SnSi2Ge3 (Pmm2), neutral Ge-on-Sn antisite (site 1 of 2), 24-atom cell, from the pure elements; r2SCAN+SOC; ΔEf -0.28 eV
Nb3Mo9Al4 (P-4m2), neutral Mo vacancy (site 3 of 3), 32-atom cell, from the pure elements; r2SCAN meta-GGA; ΔEf 3.06 eV